Simulation summary

r2SCAN meta-GGA predicts that a Si dangling bond (backed by two Si and one O) near the interface of Al2O3 on Si(001) (0.6 Å into the Si from interface 2, the lower (001) face of Si against Al2O3, total charge 0, reaction: Si• + HF → Si-F + H) (remark: one path at one site in one model; the released atom ends up bonded, not free; an end point may not be fully relaxed; more than one step, with one saddle converged; the path dips below its start; not checked against measurements) has a ΔE‡ (forward) of 1.07 eV.
r2SCAN+rVV10 predicts that Mg-Zr co-doped h-BN-like GaN (8.33% Mg, 8.33% Zr of cation sites), constrained to be planar (in-plane cell vectors of the wurtzite phase's (0001) plane scaled by -2% biaxial strain, one special quasi-random Ga40Mg4Zr4N48 cell) has an ECN of Ga of 3.1, an average bond length lav of Ga of 1.828 angstrom, an ECN of Mg of 3.4, an average bond length lav of Mg of 1.958 angstrom, an ECN of Zr of 3.8 and an average bond length lav of Zr of 2.008 angstrom.
r2SCAN+rVV10 predicts that the reaction O-SiHMe2* + O3 → O-SiMe2(OOOH)* (oxidant's insertion; following O-H* + SiH2Me2 → O-SiHMe2* + H2; the grafted Si is bonded to one O of the surface) on α-cristobalite SiO2(101) with 4.9 single silanols per nm² (1.63 nm² cell) (remark: not checked against measurements) has an E_ads of the unreacted molecule (negative = bound) of -0.38 eV, an energy of reaction, from isolated reactants to product of -3.90 eV and a reaction energy ΔE, separated reactants → product, at the most favorable site found of -4.09 eV.
r2SCAN meta-GGA gives an O atom (bonded to 3 Zn; to 4 Zn without the defect; 3.85 Å from the defect) at an O vacancy with one H 3.5 Å away (charge -1; as H on metal; the missing O was bonded to 1 In and 3 Zn; the metals nearest to the vacant site are In at 1.6 Å, Zn at 1.9 Å, Zn at 2.6 Å, Zn at 2.6 Å and Zn at 3.0 Å) in amorphous In-Zn oxide (In:Zn = 1:5) (remark: such values missed their lab check; a learned potential made the glass; metals trap two of the electrons, and in HSE06 such forms are almost never as stable as charge +1; includes a lasting rearrangement of the glass) a ¹⁷O QCC (C_Q) of 3.57 MHz and an EFG asymmetry parameter η of 0.40.
r2SCAN+rVV10 on rescaled rev-vdW-DF2 geometries predicts that Rh in place of one Al atom 5.3 Å below the Al-terminated Al3Ta(110) surface (remark: the same calculation in rev-vdW-DF2 missed its lab check on pure metals) has an E_sub (Rh replacing Al, solid Rh and Al as references) of -0.04 eV.
r2SCAN ΔSCF on r2SCAN+rVV10 geometries gives a Si atom (in SiH3; bonded to 3 H, and to O of the surface) of the adsorbed product of the step O-H* + SiH3(NiPr2) → O-SiH3* + HNiPr2 on hexagonal La2O3(0001) hydroxylated to 10.0 OH groups/nm² (coverage 0.83 × 10¹⁴ cm⁻²) (remark: its lab check passed, but had no case like this; one of several forms of this termination; the surface is metastable, as it has a lower form; the product may have lower forms; a little less sure, as it converged slowly) a BE(Si 2p3/2) relative to E_vac of the surface prior to adsorption (single-line experimental calibration) of 105.13 eV.
HSE06 hybrid DFT gives Al on Si's site next to N on Si's site in diamond cubic Si in Fd-3m (net spin 0 μB at charge 0 and 1 μB at charge -1) (remark: such values missed their lab check) a lattice relaxation energy in charge state 0, starting from the relaxed structure of charge state -1 of 0.75 eV, a Huang-Rhys parameter for charge state 0, from the relaxed geometry of charge state -1 of 17, a ħΩ (charge 0, 0/-1 configuration coordinate) of 43 meV, a lattice relaxation energy in charge state -1, starting from the relaxed structure of charge state 0 of 0.14 eV, a Huang-Rhys parameter for charge state -1, from the relaxed geometry of charge state 0 of 7.6 and a ħΩ (charge -1, 0/-1 configuration coordinate) of 19 meV.
r2SCAN ΔSCF on r2SCAN+rVV10 geometries gives an N atom (in C16H41N4Ta; bonded to H, 2 C and Ta) of reacted Ta(NtBu)(NEt2)3 (turned into C16H41N4Ta (with H2 from the slab, on O)) on amorphous Al2O3 with 7.2 OH per nm² (coverage 0.45 per nm²) (remark: its lab check passed, but had no case like this; one small patch, and a learned potential made the glass; the surface is metastable, as it has a lower form; other products may be lower) a BE(N 1s) relative to E_vac of the surface prior to adsorption (single-line experimental calibration) of 404.92 eV.
PBEsol on HSE06 geometries predicts that Be on Ga's site next to a vacancy of Ga in wurtzite GaN in P63mc (charge -1, spin 3/2, about C1 symmetry, nucleus: Ga with 4 N at 1.93 to 1.95 Å, 3.93 Å from the atom with the most spin) (remark: the sign means little, as η is near 1) has a CQ(⁶⁹Ga) of -8.77 MHz.
PBEsol on r2SCAN+rVV10 geometries gives the CoSi2(001)/Pca2_1-Hf0.5Zr0.5O2(001)/CoSi2(001) junction in short circuit with Si termination of both electrodes (8 cation planes thick, ordered alloy, fluorite-type CoSi2 strained to fit the film, abrupt single-domain model, polarization counted from cubic fluorite, with 1/2 O removed for each outermost cation at its top interface, polarized toward the top interface) (remark: not checked against measurements; the electrode is strained by up to 5.1%) an internal electric field along the film normal (positive along the polarization) of -0.8 MV/cm.
HSE06-D3(BJ) on r2SCAN+rVV10 geometries predicts that one O atom on free-standing graphene with a single C vacancy whose 3 rim atoms are replaced by N (where it lands) has a total m_spin of 1 μ_B.
HSE06 hybrid DFT predicts that the phosphorus interstitial in germanium (net charge -1 e) (remark: rough, as its electronic state depends on the k-points) has a P–Ge distance to the 2 nearest Ge neighbors of 2.22 angstrom, a P–Ge distance (3rd to 4th nearest Ge atoms) of 2.74 angstrom and a distance from P to each of its 5th through 6th closest Ge neighbors of 2.97 angstrom.